Computed values

| Compound | Symmetry | Case | Theory | Remark | Result |
|---|---|---|---|---|---|
| MoSe2Te2Ti | P-6m2, No. 187 | - | PBE+D3(BJ) | - | density of states within about 0.2 eV of the Fermi energy 0.510 states/eV per atom |
| Tl4C3 | R-3m | - | MS2 | - | density of states within about 0.2 eV of the Fermi energy 0.170 states/eV per atom |
| CuNiS2Se2 | P2/m, No. 10 | - | RPBE | - | density of states within about 0.2 eV of the Fermi energy 0.551 states/eV per atom |
| HfPdTe2S2 | P2/m | - | LAK | - | density of states within about 0.2 eV of the Fermi energy 0.210 states/eV per atom |
| CoNiRuSi6 | P3m1, No. 156 | - | r²SCAN | - | density of states within about 0.2 eV of the Fermi energy 0.323 states/eV per atom |
| NiSi | P63/mmc, No. 194 | - | GGA-PBEsol | - | density of states within about 0.2 eV of the Fermi energy 0.444 states/eV per atom; Fermi-surface average of vF 6.932 10⁵ m/s |
| CoMnNi2 | Pmmm, No. 47 | -2.4% equibiaxial strain in (001), other strain components zero | GGA-PBE | not the ground state | density of states within about 0.2 eV of the Fermi energy 1.079 states/eV per atom; Fermi-surface average of vF 2.337 10⁵ m/s; degree of spin polarisation around EF -5.22 %; largest local magnetic moment (spin contribution) 2.895 μB; strain energy per atom 16.35 meV/atom; direction-averaged in-plane stress σip (positive for tension) -9.723 GPa |
| Ag | R-3m, No. 166 | - | LDA (VWN) | - | density of states within about 0.2 eV of the Fermi energy 0.277 states/eV per atom; Fermi-surface average of vF 12.91 10⁵ m/s |